Within PBEsol, an ordered alloy with Ca on 1 of 16 Ru sites in elemental ruthenium [P6_3/mmc] (charge-neutral Ru15Ca cell with P-6m2 symmetry, under [0001] uniaxial tensile stress, remaining stresses zero) is found to have a Cauchy stress at 15% tensile strain of 30.6 GPa, a Cauchy stress at 17.5% tensile strain of 30.6 GPa, a Cauchy stress at 20% tensile strain of 30.0 GPa and a Cauchy stress at 22.5% tensile strain of 29.0 GPa.